DFT results

At the r2SCAN+U shifted to the HSE06 gap level, Li2NiNpO6 (lithium nickel neptunium oxide) (space group P1, triclinic) shows a refractive index at 589 nm nearly normal to the ac plane of 2.65, a refractive index n for 589 nm light polarised at 33° to the c axis of 3.47 and an index of refraction at 589 nm along a principal axis tilted 32° from a of 3.60.